Benchmark for B2 ScAl

### Lattice constant a
| source | value | notes |
|---|---|---|
| experiment | 3.45 Å | CsCl type, 298 K |
| BEEF-vdW | 3.37 Å | calculated |
| r2SCAN+rVV10 | 3.363 Å | calculated |
| DFT (PBE) | 3.38 Å | calculated |
| revPBE+D3 | 3.31 Å | calculated |
| optB88-vdW | 3.369 Å | calculated |
| r2SCAN meta-GGA | 3.372 Å | calculated |
| vdW-DF3-opt2 | 3.355 Å | calculated |
| HSE06 hybrid DFT | 3.366 Å | calculated |
| vdW-DF-cx | 3.354 Å | calculated |
| DFT (PBEsol) | 3.345 Å | calculated |
| HSEsol | 3.342 Å | calculated |
| DFT-LDA | 3.307 Å | calculated |
| r2SCAN+D4 | 3.358 Å | calculated |
| PBE0 | 3.36 Å | calculated |